First-principles data

1. TiSiN2O [Cc], at 8 GPa: vdW-DF-C09 average electron effective mass 1.62 mₑ
2. lead zirconium titanium oxide (Pb₂ZrTiO₆) [Pmm2], biaxially strained by +1.5% in the (001) plane: DFT-PBEsol (remark: doubtful: the cells may differ in a second way, such as a distortion that only some of them made, so their differences needn't come from the stated change) average electron effective mass 0.90 mₑ
3. potassium niobium bismuth oxide (K₂NbBiO₆) [Fm-3m]: mBJ average electron effective mass 0.25 mₑ
4. Sr3HfTi2O9 [P4/mmm], -2.4% uniaxial strain along [001]: DFT-PBEsol average electron effective mass 0.61 mₑ